Computed values

Compound & Case & Theory & Shortest Co-Co distance within the cluster [Å] & Shortest distance to a surface O atom [Å] & Net Bader charge on the cluster [e] & Net Hirshfeld spin moment on the cluster [μB] & Adhesion energy against the free cluster frozen in this shape (positive if bound) [eV] \\
\hline
4-atom Co cluster on clean h-La$_{2}$O$_{3}$(0001) & lowest flat-lying form & r²SCAN+rVV10 & 2.23 & 1.90 & 0.33 & 8.0 & 4.79 \\